Calculated properties

Sr₂Pt₂Si (C2/c, No. 15)
functional: DFT-r2SCAN
bulk modulus: 73 GPa

Ba4O3F2 (C2/m)
functional: DFT-r2SCAN
bulk modulus: 52 GPa

Y3Rh3InSn2 (Amm2)
functional: DFT-r2SCAN
bulk modulus: 112 GPa

Sr₃Rh₄Sb₄ (Immm, No. 71)
functional: DFT-r2SCAN
bulk modulus: 78 GPa